Computed values

Formula & Space group & Case & Theory & Result \\
\hline
Ni$_5$Si & P-62m, No. 189 & +2.25% uniaxial strain along [11-20], other dimensions held & r2SCAN meta-GGA & mean distance to the nearest neighbour 2.442 Å; shortest distance from Si to its first shell of neighbours 2.444 Å; longest distance from Si to its first shell of neighbours 2.497 Å \\
Cd$_4$Mn$_6$TeS$_3$Se$_6$ & Pm, No. 6 & on the lattice of Cd4Zn6TeS3Se6 & DFT (PBEsol) & mean distance to the nearest neighbour 2.444 Å; mean distance from the Mn site to its 4 nearest neighbours 2.474 Å \\
CdZnSSe & R3m, No. 160 & +1.12% shear strain between [1-100] and [0001] & r2SCAN meta-GGA & mean distance to the nearest neighbour 2.438 Å; shortest distance from S to its first shell of neighbours 2.322 Å; longest distance from S to its first shell of neighbours 2.524 Å \\
InAl$_3$As$_3$P & Amm2, No. 38 & +1.5% shear strain between [100] and [001] & HSE06 hybrid DFT & mean distance to the nearest neighbour 2.455 Å; shortest distance from In to its first shell of neighbours 2.561 Å; longest distance from In to its first shell of neighbours 2.582 Å \\
HgSe & P63mc & on the lattice of HgS & r2SCAN meta-GGA & mean distance to the nearest neighbour 2.571 Å; mean distance from the Se site to its 4 nearest neighbours 2.572 Å \\
YSi$_2$ & I4$_1$/amd, No. 141 & on the lattice of USi2 & r2SCAN meta-GGA & mean distance to the nearest neighbour 2.506 Å; mean distance from the Y site to its 12 nearest neighbours 2.996 Å \\
TlSeO2F & P21/m & on the lattice of KSeO2F & r2SCAN meta-GGA & mean distance to the nearest neighbour 1.921 Å; mean distance from the Tl site to its 7 nearest neighbours 2.881 Å \\
AgCd2GaS4 & Pmn21 & -3.6% uniaxial strain along [001], other dimensions held & r2SCAN meta-GGA & mean distance to the nearest neighbour 2.356 Å; shortest distance from Ag to its first shell of neighbours 2.530 Å; longest distance from Ag to its first shell of neighbours 2.539 Å \\
HfNbPtS6 & P3m1 & +2% uniaxial strain along [11-20], other dimensions held & r²SCAN+D3(BJ) & mean distance to the nearest neighbour 2.464 Å; shortest distance from Hf to its first shell of neighbours 2.510 Å; longest distance from Hf to its first shell of neighbours 2.524 Å \\
Ru$_3$PtNi$_2$ & Pmma, No. 51 & on the lattice of Fe3PtNi2 & DFT (PBEsol) & mean distance to the nearest neighbour 2.503 Å; mean distance from the Ru site to its 12 nearest neighbours 2.548 Å \\
Ir$_4$Zn$_3$In$_3$ & P2/m, No. 10 & on the lattice of Ir4In3Pb3 & r2SCAN meta-GGA & mean distance to the nearest neighbour 2.733 Å; mean distance from the Zn site to its first shell of neighbours 2.977 Å \\
Ce2Rh3Al & R-3m & on the lattice of La2Rh3Al & DFT (PBEsol) & mean distance to the nearest neighbour 2.685 Å; mean distance from the Ce site to its 16 nearest neighbours 3.218 Å \\
FeRh$_2$Ge & I4/mmm, No. 139 & spins 120° spiral & DFT (PBEsol) & mean distance to the nearest neighbour 2.598 Å \\
Cd$_6$SnS$_3$Se$_4$ & Cm, No. 8 & on the lattice of Pb6SnS3Se4 & DFT (PBEsol) & mean distance to the nearest neighbour 2.615 Å; mean distance from the Cd site to its 6 nearest neighbours 2.986 Å \\
C6H8O4 & P1 & at 3 GPa & r²SCAN+D3(BJ) & mean distance to the nearest neighbour 1.092 Å; shortest distance from O to its first shell of neighbours 0.974 Å; longest distance from O to its first shell of neighbours 1.437 Å \\
Mg$_2$Lu$_3$In & Cmmm, No. 65 & on the lattice of Mg2La3In & DFT (PBEsol) & mean distance to the nearest neighbour 3.336 Å; mean distance from the Lu site to its first shell of neighbours 3.476 Å \\